Calculated properties

The phosphorus interstitial in zincblende carborundum (charge +5, no free-carrier scattering, 1e20 defects/cm³) was studied in r²SCAN + T-matrix and Boltzmann transport (remark: this method missed its lab check on dopants that give free carriers; the defect's scattering is probably a little low; may not be converged in the phonon mesh), where its lattice thermal conductivity at 200 K equals 408 W/(m K), its lattice thermal conductivity at 400 K equals 196 W/(m K) and its lattice thermal conductivity at 600 K equals 134 W/(m K).